## Pb₂CdSnTe₄ (space group R3m, rhombohedral), -1% uniaxial strain along [0001]
r2SCAN results
strain energy: 0.425 meV/atom
uniaxial stress (tension positive): -0.413 GPa

## Ca₂O₂Cl₃ (space group C2/m, monoclinic), -2% uniaxial strain along [100]
MACE-MPA-0 (machine-learned potential) results
remark: doubtful: it relaxed to a cell whose proportions differ from the given one's by over 8%
strain energy: 0.959 meV/atom
uniaxial stress (tension positive): -0.667 GPa

## Li₂Ga₂Se₃Te (space group C2, monoclinic), +1% biaxial strain in the (010) plane
PET-OMat-S (machine-learned potential) results
strain energy: 0.846 meV/atom
mean in-plane stress (negative in compression): 0.510 GPa

## Ga3BP4 (space group R3m), -2% uniaxial strain along [0001]
GFN1-xTB (tight binding) results
strain energy: 3.869 meV/atom
uniaxial stress (tension positive): -3.101 GPa

## NaBiHf₂O₆ (space group Imm2, orthorhombic), +2% uniaxial strain along [001], other dimensions held
r2SCAN results
strain energy: 3.453 meV/atom
uniaxial stress (tension positive): 4.032 GPa

## ZrS₃ (zirconium trisulphide) (space group P2₁/m, monoclinic), -2% uniaxial strain along [100]
GFN1-xTB (tight binding) results
remark: doubtful: it relaxed to a cell whose proportions differ from the given one's by over 8%
strain energy: 2.756 meV/atom
uniaxial stress (tension positive): -2.487 GPa

## CsAgMgTe₂ (space group I4̄m2, tetragonal), +1.5% uniaxial strain along [100]
r²SCAN+rVV10 results
strain energy: 1.019 meV/atom
uniaxial stress (tension positive): 0.673 GPa

## zinc blende boron nitride, +2% uniaxial strain along [001]
r2SCAN results
strain energy: 5.568 meV/atom
uniaxial stress (tension positive): 15.24 GPa

## Zn₄SSe₂Te (space group I4̄2m, tetragonal), -2% uniaxial strain along [001]
LDA results
strain energy: 1.560 meV/atom
uniaxial stress (tension positive): -1.018 GPa

## Mg₂Hg₃Se₃Te₂ (space group R3m, rhombohedral), -1.5% biaxial strain in the (0001) plane
PET-OMAD-S+D3(BJ) (machine-learned potential) results
strain energy: 3.090 meV/atom
mean in-plane stress (negative in compression): -1.131 GPa

## Hg₃SSe₂ (space group P3m1, trigonal), -2.4% uniaxial strain along [11-20], other dimensions held
PBE0 results
strain energy: 4.407 meV/atom
uniaxial stress (tension positive): -2.044 GPa

## PtS2 (space group P63mc), +1.6% biaxial strain in the (0001) plane
LDA results
strain energy: 6.393 meV/atom
mean in-plane stress (negative in compression): 3.574 GPa

## WGe₂ (tungsten digermanide) (space group I4/mmm, tetragonal), -0.75% uniaxial strain along [100]
PET-OMAD-S (machine-learned potential) results
strain energy: 0.710 meV/atom
uniaxial stress (tension positive): -2.097 GPa

## ScNiAs (space group F-43m), -1% biaxial strain in the (001) plane
PET-OMat-S (machine-learned potential) results
strain energy: 2.417 meV/atom
mean in-plane stress (negative in compression): -2.393 GPa

## CrB-type nickel monoboride, -3% uniaxial strain along [010]
MACE-MPA-0 (machine-learned potential) results
strain energy: 8.704 meV/atom
uniaxial stress (tension positive): -11.88 GPa

## InAuNiSn (space group P3m1, trigonal), +1.5% biaxial strain in the (11-20) plane
r2SCAN results
remark: doubtful
strain energy: 3.314 meV/atom

## SrB₂PtO₆ (space group R3̄, rhombohedral), +3% biaxial strain in the (11-20) plane, other dimensions held
r2SCAN results
strain energy: 17.08 meV/atom
mean in-plane stress (negative in compression): 7.362 GPa

## Ni3SnN (space group Pm-3m), -3% biaxial strain in the (111) plane
HISS results
remark: doubtful: the k-mesh, or the interpolation on it, may be too coarse
strain energy: 0.649 meV/atom
mean in-plane stress (negative in compression): -3.558 GPa

## rhombohedral barium bismuth oxide, +1.6% uniaxial strain along [0001]
optB88-vdW results
strain energy: 1.749 meV/atom
uniaxial stress (tension positive): 1.961 GPa

## ramsdellite TiO2 (space group Pnma), +2.4% biaxial strain in the (100) plane
PET-OMAD-S (machine-learned potential) results
strain energy: 8.382 meV/atom
mean in-plane stress (negative in compression): 4.765 GPa

## Nb₂TiSiC₄ (space group P3m1, trigonal), +2.4% uniaxial strain along [11-20]
SevenNet-l3i5 (machine-learned potential) results
strain energy: 2.707 meV/atom
uniaxial stress (tension positive): 2.550 GPa

## In₂Ga₂As₃Sb (space group P3m1, trigonal), -0.8% uniaxial strain along [1-100]
r2SCAN results
strain energy: 0.346 meV/atom
uniaxial stress (tension positive): -0.585 GPa

## ordered ZnS₀.₂₅Se₀.₇₅ (space group P3m1, trigonal), -0.5% biaxial strain in the (0001) plane
r²SCAN+SOC results
strain energy: 0.482 meV/atom
mean in-plane stress (negative in compression): -0.708 GPa

## Mg2SeTe (space group R-3m), -0.5% uniaxial strain along [1-100]
PBEsol results
strain energy: 0.172 meV/atom
uniaxial stress (tension positive): -0.455 GPa

## PbCdSn₂Se₄ (space group P2/m, monoclinic), +0.8% biaxial strain in the (001) plane
r2SCAN results
strain energy: 0.804 meV/atom
mean in-plane stress (negative in compression): 0.598 GPa

## Zn2Ga2O5 (space group R3m), -1.5% biaxial strain in the (10-10) plane
r²SCAN+D4 results
strain energy: 3.577 meV/atom
mean in-plane stress (negative in compression): -3.531 GPa

## 2H-WSe2 (space group P63/mmc), +3% biaxial strain in the (0001) plane
rVV10 results
strain energy: 23.09 meV/atom
mean in-plane stress (negative in compression): 5.508 GPa

## Ba₂LaRuO₆ (space group P1̄, triclinic), -0.5% biaxial strain in the (100) plane
MACE-MPA-0+D3(BJ) (machine-learned potential) results
remark: not the ground state
strain energy: 0.070 meV/atom
mean in-plane stress (negative in compression): -0.205 GPa

## CdB₂O₄ (cadmium metaborate) (space group Cccm, orthorhombic), +0.8% uniaxial strain along [100]
r2SCAN results
strain energy: 0.870 meV/atom
uniaxial stress (tension positive): 3.726 GPa

## wurtzite aluminium nitride (space group P6₃mc, hexagonal), +1.12% shear strain between [0001] and [11-20]
PET-MAD-S 1.6 (machine-learned potential) results
strain energy: 0.478 meV/atom
tangential stress: 1.315 GPa

## ThSe₂Cl₂ (space group C2/m, monoclinic), +1.5% biaxial strain in the (001) plane
rVV10 results
strain energy: 2.597 meV/atom
mean in-plane stress (negative in compression): 0.928 GPa

## HgSc₂Se₂Te₂ (space group C2, monoclinic), -1.5% biaxial strain in the (001) plane
SevenNet-0 (machine-learned potential) results
strain energy: 1.683 meV/atom
mean in-plane stress (negative in compression): -0.545 GPa